| Crystal | Symmetry | Case | Theory | Remark | Result |
|---|---|---|---|---|---|
| 4H-SiC | - | Re at the Si position, on the quasi-cubic site of Si, net spin 2 μB at charge +1 and 1 μB at charge 0 | HSE06 | - | transition level above valence band (+1/0) 1.97 eV; transition level below conduction band (+1/0) 1.17 eV |
| the gas-phase oxidative addition Pt(CH2CHCH2)2 + NH3 → PtH(CH2CHCH2)2(NH2) | - | - | ωB97X-D3(BJ) | - | N-H distance (broken bond, in the product) 2.53 Å; N-H Mayer bond order (broken bond, in the product) 0.00; Pt-N distance (new bond in the product) 2.06 Å; Pt-N Mayer bond order (new bond in the product) 0.84; Pt-H distance (new bond in the product) 1.56 Å; Pt-H Mayer bond order (new bond in the product) 0.85 |
| w-AlN | - | Ge at an interstitial site, in the lowest form on its migration path | r²SCAN | a rival form or path lies close; not checked against measurements | lowest principal value of the elastic dipole (positive if it expands the crystal) (charge 0) 26.4 eV; middle principal value of the elastic dipole (positive if it expands the crystal) (charge 0) 29.8 eV; highest principal value of the elastic dipole (positive if it expands the crystal) (charge 0) 36.4 eV |
| the aqueous cleavage of the Si-O bond of Si(OSiH3)(OH)2-OSiH3 (a cluster model of SiO2) by water (helped by NH4⁺) | - | 3 further explicit waters, etchant at 1 mol/L, associative path | LC-ωPBE-D3(BJ)/SMD//B3LYP-D4 | this method missed its lab check; the change with temperature is unreliable | log10 of the Eyring rate per bond in s⁻¹ (80 °C, 1 mol/L of etchant) -2.6 |
| bare TiN(100) | - | reaction [C2H5O]* + MoF6 → F* + [C2H5O]MoF5 at a full inhibitor layer of ethanol (bound by EtOH → C2H5O* + ½ H2; 6.7 per nm²), 1.78 nm² cell | rev-vdW-DF2//r²SCAN+rVV10 | not checked against measurements; from a constrained structure, not a true saddle; its electronic state is in doubt; the adsorbed precursor is ionized, so this holds only at about one per cell | activation barrier (from the adsorbed state) 1.67 eV |
| gaseous [CuF]2 | - | - | ωB97M-V//PBE0-D3(BJ) | - | ground-state spin multiplicity 1 |
| monoclinic ZrO2 | #14 | Te at the O position, on the O site with 3 Zr neighbours at a mean 2.09 Å, net spin 0 μB at charge +8 and 1 μB at charge +7 | r²SCAN | it has rearranged away from the named sites; one charge is never the lowest (negative U); an unsure charge correction; this method missed its lab check | transition level above valence band (+8/+7) 0.90 eV; transition level below conduction band (+8/+7) 3.26 eV |
| the reaction acac* + CH3CH2OH* → Hacac* + CH3CH2O* on Ni(111) | - | Hacac: acetylacetone (enol), acac: acetylacetonate | rev-vdW-DF2 | not checked against measurements | reaction energy (each species adsorbed separately) -0.17 eV |
| elementary step NiI2* + * → NiI* + I* on NiSi2(111) with Si termination | - | - | harmonic transition-state theory on RPBE//rev-vdW-DF2 | - | log10 of the forward rate constant in s⁻¹ (200 °C) 10.5; log10 of the forward rate constant in s⁻¹ (300 °C) 10.8; log10 of the forward rate constant in s⁻¹ (400 °C) 11.1; log10 of the backward rate constant in s⁻¹ (300 °C, per site at unit coverages) 6.6 |
| diamond-cubic Ge | Fd-3m | S on Ge's site, net spin 1 μB at charge +1 and 0 μB at charge 0 | DD-r²SCAN | it has rearranged away from the named sites | mass-weighted displacement ΔQ between the charge states (+1/0) 7.79 amu^½ Å; largest displacement of an atom between the charge states (+1/0) 1.04 Å |
| Pca2₁ ZrO2 with Y on 12.5% and W on 6.25% of the cation sites | - | stress-free, one quasi-random Zr26Y4W2O64 cell, single domain, axis 1 the long one and 3 along the polarization as counted from fluorite | PBEsol | not checked against measurements | piezoelectric constant e33 -1.74 C/m²; piezoelectric constant e31 -1.95 C/m²; piezoelectric constant e32 -1.85 C/m²; piezoelectric constant e15 -0.30 C/m²; piezoelectric constant e24 0.72 C/m² |
| wurtzite AlN containing 20.8 at.% boron relative to total cations | - | stress-free, one quasi-random Al38B10N48 cell, uniform polarization reversal through the layered hexagonal structure | LDA | - | spontaneous polarization (half the charge switched along c) 147.2 μC/cm² |
| the aqueous cleavage of the Si-C bond of Si(OH)3-CH3 (a cluster model of a low-k organosilicate) by water | - | 3 further explicit waters, in pure water, a second alternative to the lowest path found, dissociative path | DLPNO-CCSD(T)/CBS//B3LYP-D4 plus ωB97M-V/SMD solvation | this method missed its lab check | Gibbs energy barrier at 25 °C (largest rise from the reactants or any minimum reached first) 220.3 kJ/mol |
| the gas-phase reaction Fe(iPr-amd)2 → Fe(iPr-amd) + iPr-amd | - | iPr-amd: N,N'-diisopropylacetamidinato | ωB97M(2)//PBE0-D3(BJ) | not checked against measurements; a ground state's spin is unsure | bond dissociation enthalpy at 298 K 423.5 kJ/mol |
| cubic diamond (C) | - | substitutional Hg atom, net spin 2 μB at charge 0 and 1 μB at charge -1 | DD-r²SCAN | the spin is unsure | mass-weighted displacement ΔQ between the charge states (0/-1) 0.91 amu^½ Å; largest displacement of an atom between the charge states (0/-1) 0.05 Å |
| substitutional F at the O site in a-InGaZnO with In:Ga:Zn = 3:1:1 | - | charge -1, as a fluoride ion, with two electrons trapped near it, with F bonded to In at 2.21 Å, In at 2.27 Å, In at 2.40 Å | r²SCAN | a learned potential made the glass; in a larger cell the conduction band may take its electrons | highest harmonic wavenumber of the defect's atoms, with the host held 324 cm-1; Bader charge of that F -0.82 e |
| hydrogen loss from adsorbed CH2NH2 (CH2NH2* → CHNH2* + H*) on the Si/Ti-terminated C54-TiSi2(131) slab with bulk axes a < b < c | - | - | r²SCAN+rVV10//rev-vdW-DF2 | the same calculation in rev-vdW-DF2 missed its lab check | activation barrier from the adsorbed reactant 0.91 eV |
| amorphous oxide with a metal composition of In:Ga:Zn = 1:1:4 | - | Ga atom (bonded to 4 O; to 5 O without the defect; 1.90 Å from the defect) at an O vacancy (charge +2; the missing O was bonded to 1 In, 1 Ga and 1 Zn; nearest metals Ga at 1.9 Å, In at 2.1 Å, Zn at 2.3 Å, Zn at 3.2 Å and Zn at 3.3 Å) | r²SCAN | such values missed their lab check; a learned potential made the glass; includes a lasting rearrangement of the glass | quadrupole coupling C_Q of ⁷¹Ga -11.1 MHz; field-gradient asymmetry η 0.40 |
| TaN | #187 | isolated 0.73 nm thick (11-20) slab, 5 atomic layers, 300 K, current along [1-100] | PBEsol on rescaled r²SCAN geometries | not checked against measurements; functionals differ widely on its moments | ballistic conductance per width 2.07 G₀/nm; ballistic conductance per cross-sectional area 0.219 ×10¹⁵ S/m²; ratio to the bulk's ballistic conductance per area 4.72; ratio to the bulk's conductivity (at the same constant relaxation time) 1.91; share of the ballistic conductance in the better-conducting spin channel 50 % |
| the aqueous cleavage of the Si-O bond of Si(OH)2-O in the ring Si(OH)2O(Si(OH)2O)3 (a cluster model of SiO2) by HF | - | 3 further explicit waters, etchant at 1 mol/L, associative path | ωB97M-V/SMD//B3LYP-D4 | this method missed its lab check | electronic energy of the reactant complex relative to the separated reactants -59.5 kJ/mol; electronic energy of the first transition state relative to the separated reactants (Si-F forms and H transfer) -18.6 kJ/mol; electronic energy of the first intermediate relative to the separated reactants (adduct) -62.4 kJ/mol; electronic energy of the second transition state relative to the separated reactants (H transfer) -35.5 kJ/mol; electronic energy of the second intermediate relative to the separated reactants (adduct) -41.0 kJ/mol; electronic energy of the third transition state relative to the separated reactants (H transfer) -34.0 kJ/mol |
| Ni5Al3 | Cmmm | r2SCAN structure, axes c < a < b | LAK | - | product ρλ of resistivity and mean free path (constant mean free path, along a) 10.2 ×10⁻¹⁶ Ω m²; product ρλ of resistivity and mean free path (constant mean free path, along b) 20.2 ×10⁻¹⁶ Ω m²; product ρλ of resistivity and mean free path (constant mean free path, along c) 11.4 ×10⁻¹⁶ Ω m²; product ρλ of resistivity and mean free path (constant mean free path, from the conductivity's mean over directions) 12.8 ×10⁻¹⁶ Ω m² |
| amorphous In-Zn oxide (In:Zn = 1:3) | - | In atom (with a share of the trapped electrons; neighbours O at 2.14, 2.17, 2.19 and 2.36 Å; nearest metal Zn at 2.94 Å; 1.86 Å from the defect) at an O vacancy (charge 0; the missing O was bonded to 1 In and 3 Zn; nearest metals Zn at 1.6 Å, Zn at 1.8 Å, In at 1.9 Å, Zn at 3.1 Å and Zn at 3.2 Å) | r²SCAN | not checked against measurements; a learned potential made the glass; it may ionize in a larger cell; with the core hole its sign may differ | initial-state In 1s binding-energy shift (relative to its element's mean in the defect-free film) 0.21 eV; initial-state In 1s binding-energy shift (relative to the same atom without the defect) 0.19 eV |
| α-quartz SiO2 | #154 | P–vacancy complex (P_{Si}–V_{O}), charge -1, C1 symmetry, local vibrational mode: the highest of 2, mostly of atoms other than the defect's P, in a phonon gap | HSE06 at r²SCAN's lattice | its lab check passed, but had no case like this | harmonic wavenumber 977 cm-1 |
| polar orthorhombic (Pca2_1) ZrO2, Ca on 3.12% of cation sites, compensating O vacancies on 1.56% of O sites, uncompensated O vacancies on 1.56% of O sites | - | stress-free, one quasi-random Zr31CaO62 cell, uniform polarization reversal with the polar and spacer layers swapping roles | PBEsol | the same calculation in r2SCAN+rVV10 missed its lab check; real films switch at far lower fields | intrinsic coercive field from the path's steepest slope (forward) 8.1 MV/cm; intrinsic coercive field from the path's steepest slope (backward) 4.6 MV/cm |